Computed values

Within DFT-LDA, CrMoN6Ti4 (C2/m) (remark: doubtful: it includes the strain energy of another functional's geometry) is found to have a formation energy referenced to the Immm phases of Ti2CrN3 and Ti2MoN3 of 7.118 meV/atom.